DFT results

[DFT (PBEsol)] LiAgCuTaTe4 in P222, orthorhombic: average distance from Li to its 4 nearest neighbors = 2.733 angstrom
[DFT (PBEsol)] lithium calcium bromide (Li2CaBr4) in C2/m, monoclinic: average distance from Li to its 4 nearest neighbors = 2.548 angstrom
[r2SCAN meta-GGA] LiAgAl2Sn2Se8 in Imm2, orthorhombic: average distance from Li to its 4 nearest neighbors = 2.539 angstrom
[HSE06 hybrid DFT] K2NaLiPbO4 in Cm, monoclinic: average distance from Li to its 4 nearest neighbors = 2.055 angstrom, average distance from Na to its 4 nearest neighbors = 2.236 angstrom
[DFT (PBEsol)] Cs4Li3AgTi2Te8 in C2: average distance from Li to its 4 nearest neighbors = 2.762 angstrom, average distance from Ag to its 4 nearest neighbors = 2.780 angstrom
[DFT (PBEsol)] LiAgHgSnS3Te in P1, triclinic: average distance from Li to its 4 nearest neighbors = 2.494 angstrom
[HSE06 hybrid DFT] LiAuHg4In2S8 in Pm, monoclinic: average distance from Li to its 4 nearest neighbors = 2.472 angstrom, average distance from Au to its 4 nearest neighbors = 2.719 angstrom
[DFT (PBEsol)] ordered Na0.75Li0.25CN in Pm, monoclinic: average distance from Li to its 4 nearest neighbors = 2.170 angstrom, average distance from Na to its 4 nearest neighbors = 2.438 angstrom
[HSE06 hybrid DFT] Na2Li3RuO4 in C2: average distance from Li to its 4 nearest neighbors = 2.052 angstrom, average distance from Na to its 4 nearest neighbors = 2.225 angstrom
[DFT (PBEsol)] ordered KNa1.5Li0.5NiO2 in C222, orthorhombic: average distance from Li to its 4 nearest neighbors = 2.166 angstrom
[HSE06 hybrid DFT] ordered Cs0.4Na0.4Li0.2Br in C2/m, monoclinic: average distance from Li to its 4 nearest neighbors = 2.956 angstrom, average distance from Na to its 4 nearest neighbors = 2.891 angstrom